DFT results

formula	space group	case	functional	remark	result
clean (100)-oriented TiN surface	-	inhibitor layer of butylamine (bound by BuNH2 → C4H10N* + ½ H2), A = 1.78 nm² per cell	RPBE//r²SCAN+rVV10	r2SCAN+rVV10 missed its lab check on layers' densities and losses	reaction energy per molecule for raising the grafting density from 3.9 to 4.5 nm⁻² 0.37 eV
amorphous InGaZnO4	-	Ga atom (bonded to 4 O at 1.83 to 1.86 Å), defect-free, quenched sample 4	r²SCAN with semicore states	such values missed their lab check; a learned potential made the glass	⁷¹Ga quadrupole coupling constant (C_Q) 21.9 MHz
the reaction SiH2I2* → SiHI2* + H* on Co/Si-terminated CoSi(100)	-	-	r²SCAN+rVV10//rev-vdW-DF2	the same calculation in rev-vdW-DF2 missed its lab check; an adsorbate has partly split; it probably has a faster way to split; an earlier saddle may be higher; the slab's lower magnetic state isn't used	energy barrier for the surface reaction from the adsorbed initial state 0.73 eV
Si(110)–SiO2 interface model 2	-	mean line of the regular O atoms inside the amorphous SiO2 in a stack	r²SCAN ΔSCF on HSE06 geometries	one small model of the interface	O 1s peak position in binding energy (zero at the Si VBM, one-point experimental calibration) 532.49 eV
amorphous In-Zn-O with In:Zn = 1:5	-	Zn atom (neighbours O at 1.86, 1.93, 2.00 and 2.06 Å; nearest metal In at 2.93 Å; 4.37 Å from the defect) at interstitial H (charge 0; as H on metal; nearest metals Zn at 1.7 Å, Zn at 1.7 Å, In at 2.8 Å, Zn at 3.0 Å and In at 3.0 Å)	r²SCAN	a learned potential made the glass; the structure isn't a minimum in HSE06; the isotropic part lacks core polarization; this form is never the stable one in HSE06	⁶⁷Zn isotropic hyperfine parameter A_iso -38.4 MHz; ⁶⁷Zn hyperfine principal value (smallest in magnitude) -28.3 MHz; principal ⁶⁷Zn hyperfine coupling constant of intermediate magnitude -35.3 MHz; principal ⁶⁷Zn hyperfine coupling constant of largest magnitude -51.5 MHz
Al7ScN8	Cm	interstitial Ti atom (Ti_i), ordered alloy, chemical potentials referenced to the elemental phases	r²SCAN with HSE06 band edges	a lower state may be missing; not checked against measurements	formation energy for EF in the middle of the band gap 3.72 eV; favoured charge state with the Fermi energy at the middle of the band gap 2 e
diamond cubic elemental silicon	-	Na–Ga complex (Na_i–Ga_Si), charge 0, atom: Si with 3 Si at 2.34 to 2.42 Å, 1 Ga at 2.47 Å and 1 Na at 2.76 Å, 2.5 Å from the defect	HSE06 ΔSCF on r²SCAN geometries	such values missed their lab check; one k-point can split like atoms by about 0.3 eV; the frozen core may make Si's shifts 10 to 20% too large	Si 2p BE shift vs. pristine crystal -0.33 eV
gas-phase reaction HfCl4 + HF → HfFCl3 + HCl	-	-	transition-state theory on r²SCAN-D4//PBE0-D3(BJ)	not checked against measurements; the reactants first form a complex; the barrier from the reactants' complex may be much higher	log10 of the effective first-order rate constant in s⁻¹ for 100 Pa of coreactant at 200 °C 4.6; log10 of the effective first-order rate constant in s⁻¹ for 100 Pa of coreactant at 300 °C 4.4; log10 of the effective first-order rate constant in s⁻¹ for 100 Pa of coreactant at 400 °C 4.3
molybdenum	Im-3m	H_i-N_i defect pair, 108-atom host supercell	r²SCAN	not checked against measurements; the interaction reaches far, so further shells and periodic images may matter; only an order of magnitude, with no vibrational entropy	log₁₀ Keq for the pairing reaction X + Y ⇌ XY at 100 °C (dilute limit, concentrations normalized per host atom) 1.7; log₁₀ Keq for the pairing reaction X + Y ⇌ XY at 400 °C (dilute limit, concentrations normalized per host atom) 1.2
gaseous GeEt2Cl2	-	name: dichlorodiethylgermane	ωB97M-V//ωB97X-D3(BJ)	-	proportion of C 2p character in the vertically ionised molecular orbital 53 %; proportion of Cl 3p character in the vertically ionised molecular orbital 25 %; proportion of H 1s character in the vertically ionised molecular orbital 10 %; proportion of Ge 4p character in the vertically ionised molecular orbital 9 %; r_rms of the orbital vacated on vertical ionisation 2.3 angstrom
ZrO2(-111) (monoclinic phase, bare surface)	-	ligand transfer O* + Hacnac → O-H* + acnac* (acnac = 4-iminopent-2-en-2-olate), which hands acnac to a top Zr atom (originally bonded to 6 O), surface area of 1.33 nm² per cell	rev-vdW-DF2//r²SCAN+rVV10	not checked against measurements	pre-reaction adsorption energy, negative for a bound state -1.80 eV; reaction energy from the separated reactants to the product -1.71 eV; reaction energy (from the separated reactants to the product, in the surface's lowest form found) -1.97 eV
an isolated pair of neutral Fe and W atoms	-	lowest electronic state found, head-on collision, by centre-of-mass energy	scalar-relativistic PBE0	not checked against measurements; lacks spin-orbit coupling, which matters here	closest-approach distance at 1 eV 1.711 angstrom; closest-approach distance at 3 eV 1.598 angstrom; closest-approach distance at 10 eV 1.430 angstrom; closest-approach distance at 30 eV 1.255 angstrom; closest-approach distance at 100 eV 1.041 angstrom
amorphous HfSiO4	-	reaction Si-O + H2O → Si-OH + H-O of one molecule with one Si-O bond, at one 1.65 Å bond picked for a low transition state, with the attacked Si bonded to 4 O, and the leaving O to 1 Si and 2 Hf at angles of 102° and 127° to the bond	PBE0-D3(BJ) on r²SCAN+rVV10 geometries	barely checked against measurements; a learned potential made the glass; other bonds change too; probably about 0.2 eV too low, to judge by coupled cluster on molecules; the search is unsure in glasses with a metal; the highest of 2 saddles; the attacked bond doesn't fully break; a higher saddle may lie on the way	reaction barrier measured from the free molecule and the empty glass -0.24 eV
decomposition of surface-bound CHCCC to surface-bound CCCC and hydrogen adatom on Ru(10-15)	-	-	r²SCAN+rVV10//rev-vdW-DF2	not checked against measurements	reaction energy with each species adsorbed separately -0.23 eV
wz-AlN:Mg,Zr with 12.5% Mg and 12.5% Zr as percentages of all cation sites	-	zero external stress, random alloy modelled by one Al36Mg6Zr6N48 SQS, no domain walls	LDA	the same calculation in r2SCAN+rVV10 missed its lab check	piezoelectric coefficient d33 19.0 pm/V; piezoelectric coefficient d31 -6.8 pm/V; piezoelectric coefficient d15 -3.1 pm/V; d33,f (clamped film, along c) 11.61 pm/V
monoclinic hafnium dioxide	P21/c	interstitial Mo atom (Mo_i), net magnetization 2 μB (q = +4), 1 μB (q = +3)	HISS	the spin is unsure; an unsure charge correction; the host also self-traps holes; such values missed their lab check	free-to-bound emission linewidth at 0 K (hole capture in charge state +3) 0.51 eV
diamond-cubic germanium	-	interstitial Ni atom (Ni_i), electrically neutral	HSE	-	separation between the nickel atom and each of its 6 nearest germanium atoms 2.41 angstrom
a free-standing (110) film of 12 cation layers cut from polar orthorhombic (Pca21) Hf0.5Zr0.5O2	-	polar axis c, Hf and Zr in alternate planes, bare	r²SCAN+rVV10	not checked against measurements	⟨q_Bader⟩ of cations in cation layer 1 (surface layer = 1, average of both faces) 2.59 e; ⟨q_Bader⟩ of cations in cation layer 2 (surface layer = 1, average of both faces) 2.66 e; ⟨q_Bader⟩ of cations in cation layer 3 (surface layer = 1, average of both faces) 2.67 e; ⟨q_Bader⟩ of cations in cation layer 4 (surface layer = 1, average of both faces) 2.67 e; ⟨q_Bader⟩ of cations in cation layer 5 (surface layer = 1, average of both faces) 2.67 e; ⟨q_Bader⟩ of cations in cation layer 6 (surface layer = 1, average of both faces) 2.67 e
RhCl(CO)2* + Si* → Rh(CO)2* + SiCl* step on the (211) surface of Rh	-	-	rev-vdW-DF2	the barrier may be too low, as DFT didn't follow the whole path; a much lower path may exist	Rh-Cl bond length in the transition state (breaking bond) 3.01 angstrom; dTS(Cl-Si), forming bond 2.43 angstrom; modulus of the imaginary harmonic frequency of the transition structure on a rigid slab 75 cm-1; transition-state net Bader charge of the adsorbate 0.20 e; zero-point vibrational energy correction to the forward reaction barrier 0.00 eV
sinoite (disilicon dinitride oxide)	-	missing Si atom (v_Si), charge -3, spin 1/2, about C1 symmetry, nucleus: N with 2 Si at 1.63 to 1.64 Å, 2.77 Å from the atom with the most spin	r²SCAN on HSE06 geometries	in a test radical the isotropic part was over 25% off the all-electron value	isotropic part of the nitrogen-14 hyperfine tensor 38.2 MHz; ¹⁴N anisotropic hyperfine constant b (A∥ = a + 2b) 9.92 MHz
Pt2CuAl	P4/mmm	r2SCAN structure	HSE06 + Boltzmann transport with a constant mean free path	the same calculation in r2SCAN missed its lab check	ordinary low-field Hall coefficient RH for B ∥ a at 295 K (negative for electrons) 2.34 ×10⁻¹⁰ m³/C; ordinary Hall resistivity per unit field ρH/B at 295 K for weak B along c (negative for electron-like conduction) 9.22 ×10⁻¹⁰ m³/C; direction-averaged ordinary low-field Hall coefficient RH at 295 K (negative for electrons) 4.63 ×10⁻¹⁰ m³/C
wurtzite Al0.75Sc0.25N alloyed with Ga at 16.7% of the cation sites	-	single-domain (0001) epitaxial film, -1% biaxial strain, alloy modeled by one Al28Sc12Ga8N48 SQS	r²SCAN	not checked against measurements	elastic constant C11 335 GPa; elastic constant C12 153 GPa; elastic constant C13 127 GPa; elastic constant C33 286 GPa; elastic constant C44 94 GPa
bare Cu(111)	-	reaction Ru(tmm)(CO)3 → Ru(CO)3* + tmm* (Ru(tmm)(CO)3 = tricarbonyl(trimethylenemethane)ruthenium) at a full inhibitor layer of benzenethiol (bound by PhSH → C6H5S* + ½ H2; 5.4 per nm²), 1.48 nm² cell	r²SCAN+rVV10	not checked against measurements; a surface atom is drawn up, over an unknown barrier; from a constrained structure, not a true saddle; its electronic state is in doubt	energy of the transition state with respect to the separated reactants 3.45 eV; reaction barrier from the adsorbed state 3.84 eV; ΔE‡ shift of the TS level by the inhibitor (inhibited − uninhibited, best site on each) 3.99 eV
single Ni adatom on a MoSe2 monolayer	-	unreacted with the surface	GGA-PBEsol	the same calculation in r2SCAN+rVV10 missed its lab check	single-atom adsorption strength relative to the gas-phase atom (higher = more strongly bound) 3.59 eV